Simulation summary

When the band of the skeletal bend at C bonded to three C and Ru (mixed with the skeletal bend at Ru bonded to five C and two O; the 4th highest in wavenumber of 4 such; one mode per cell) at the reacting site after the step O-H* + Ru(EtCp)(dmpd) → O-Ru(dmpd)* + EtCpH (dmpd = 2,4-dimethylpentadienyl) on alpha-cristobalite SiO2 (101) surface carrying 4.9 × 10¹⁴ single silanols/cm² (1.6 nm² cell) is calculated with DFT-PBEsol (remark: not checked against measurements; the product may have lower forms; rough, from few k-points), the sum of the two in-plane components of the infrared intensity per cell is 0.2 km/mol.